DFT results

Formula; Space group; Case; Method; Formation energy per atom [eV atom⁻¹]
BHS₂; P2₁/c, No. 14; no spin; r2SCAN+rVV10; -0.36
SrBi₂F₈; R-3m, No. 166; -; PBE0; -2.85
Pd₃Ga; Pm-3m, No. 221; -; GGA-PBE; -0.45
RbSrBiF₆; P-6, No. 174; -; r²SCAN; -3.25